compound & symmetry & functional & result \\
\hline
Au$_{4}$PdHf & C2/m & r2SCAN & nearest neighbours (Au–Au) 2.82 Å; nearest neighbours (Hf–Pd) 2.82 Å \\
Y$_{6}$SiTe$_{3}$S$_{2}$ & C2/m & r2SCAN+rVV10 & field gradient Vzz (Si) 0.10 ×10²¹ V/m²; field gradient's asymmetry (Si) 0.29; field gradient Vzz (S) -0.12 ×10²¹ V/m²; field gradient's asymmetry (S) 0.16; quadrupole coupling size (S) 0.205 MHz; highest NQR line (S) 0.103 MHz \\